Calculated properties

According to PET-OMat-S (machine-learned potential), VPd [P4/mmm, tetragonal] has a volume of 14 Å³/atom.

According to SevenNet-0 (machine-learned potential), V3Cr4W5 [Imm2, orthorhombic] has a volume of 14 Å³/atom.